First-principles data

## B2 AuZn (Pm$\bar{3}$m, no. 221)
DFT-r2SCAN results
magnetic moment: 0.00 μ_B/atom

## V$_2$Mn$_4$Al$_3$ (I4/mmm, no. 139)
DFT-r2SCAN results
magnetic moment: 0.00 μ_B/atom

## BaTiF$_6$ (R$\bar{3}$m, no. 166)
DFT-HSE06 results
magnetic moment: 0.00 μ_B/atom

## Ag$_2$CdGeTe$_3$Se (Cm, no. 8)
DFT-r2SCAN results
magnetic moment: 0.00 μ_B/atom

## Sr$_2$CrWO$_6$ (C2/m, no. 12)
r²SCANh results
remark: the magnetic order is undecided
magnetic moment: 0.20 μ_B/atom

## NdSe$_2$ (P2$_1$/c, no. 14)
r²SCAN+rVV10 results
remark: 4f moments left out
magnetic moment: 0.00 μ_B/atom

## PdAl6 (Cmcm)
DFT-r2SCAN results
magnetic moment: 0.00 μ_B/atom

## Y$_4$Ni$_3$Ir (Pmm2, no. 25)
DFT-r2SCAN results
magnetic moment: 0.00 μ_B/atom

## TiRuGe (Ima2, no. 46)
DFT-r2SCAN results
magnetic moment: 0.00 μ_B/atom

## Bi$_2$GeO$_5$ (C2/m, no. 12)
DFT-r2SCAN results
magnetic moment: 0.00 μ_B/atom

## HgTi(BO$_3$)$_2$ (R$\bar{3}$, no. 148)
DFT-r2SCAN results
magnetic moment: 0.00 μ_B/atom

## NdTa$_2$N$_4$ (Pnma, no. 62)
DFT-r2SCAN results
remark: 4f moments left out
magnetic moment: 0.00 μ_B/atom